Calculated properties

[r²SCAN] orthorhombic Pb4S3Se (space group #47), iodine atom occupying a selenium lattice site (I_{Se}), 1 out of 4: a-axis lattice constant = 4.241 Å, unit-cell edge length b = 6.073 Å, unit cell dimension c = 8.667 Å, average of the 6 shortest interatomic distances from the doping site = 3.234 Å, volumetric strain based on volume per atom = 1.905 %
[PBEsol] tetragonal TiZr3N4 (space group #123), carbon atom occupying a nitrogen lattice site (C_{N}) (next to 1 Ti and 5 Zr), 1 out of 16: substitution energy E_sub = 1.88 eV
[HSE06@PBE] InAlN2 (space group Pmn21), (100) surface, 6.6 Å film: computed bandgap energy = 2.41 eV; vs measured: Al0.5In0.5N (alloy, wurtzite, P63mc): optical gap 2.56 eV (film, sputtered on sapphire, degenerate n-type 10^20-10^21 cm-3, Burstein-Moss shifted)
[r²SCAN] IrPtSi2 (space group Pmn21), (100) surface, 7.1 Å film: average distance from each atom to its closest neighbor = 2.337 Å, film thickness measured between the outermost atomic centers = 5.221 Å, separation of the closest pair of atoms = 2.296 Å
[PET-OMat-S (machine-learned potential)] 1T'-MoTe2, neutral molybdenum vacancy (V_{Mo}) (site 1 of 2), 24-atom supercell, Mo-rich conditions (remark: doubtful: it includes the strain energy of another functional's geometry): E_f = 2.15 eV
[PBE+D3(BJ)] chalcopyrite Ga2PAs (110) surface, slab thickness = 17.7 Å: ionization energy = 5.02 eV
[PET-OMAD-S (machine-learned potential)] In3GaAlSb5 (space group Pm): bulk modulus B = 46 GPa
[LDA] trigonal SnSSe (space group #156): average volume per atom = 23.2 Å³ per atom